Within r2SCAN, the Mg-Rh-In compound Mg₂Rh₃In [P4/mmm] is found to have a 400–700 nm absorption cross section per volume of a sphere in water in the small-particle limit of 23 μm²/μm³ and a 700–1350 nm absorption cross section per volume of a sphere in water in the small-particle limit of 7.1 μm²/μm³. Within r2SCAN, the Ti-Co-Cu compound Ti₄Co₃Cu [Pmmm] is found to have a 400–700 nm absorption cross section per volume of a sphere in water in the small-particle limit of 9.3 μm²/μm³ and a 700–1350 nm absorption cross section per volume of a sphere in water in the small-particle limit of 6.9 μm²/μm³. the Tm-Cu-Al compound TmCu₄Al₈ [I4/mmm] was studied in r2SCAN, where its 400–700 nm absorption cross section per volume of a sphere in water in the small-particle limit equals 8.8 μm²/μm³ and its 700–1350 nm absorption cross section per volume of a sphere in water in the small-particle limit equals 3.2 μm²/μm³. Within r2SCAN+rVV10, Zr₂TeSe₂ [Immm] is found to have a 400–700 nm absorption cross section per volume of a sphere in water in the small-particle limit of 20 μm²/μm³ and a 700–1350 nm absorption cross section per volume of a sphere in water in the small-particle limit of 11 μm²/μm³.